Calculated properties

LiIrPbH6 [F-43m]; r2SCAN shifted to the HSE06 gap; refractive index extrapolated to infinite wavelength: 2.32; high-frequency dielectric constant: 5.39; real refractive index (589 nm): 2.43; Abbe value: 16; direct absorption edge (α = 1 μm⁻¹): 2.86 eV; theoretical offset of the absorption onset above the band gap: 0.06 eV
intermetallic CoPt$_9$Al$_2$ [P4/mmm, no. 123]; DFT (r2SCAN); mean net atomic charge of Co from Bader analysis: 0.80 e; mean net atomic charge of Pt from Bader analysis: -0.57 e; mean net atomic charge of Al from Bader analysis: 2.18 e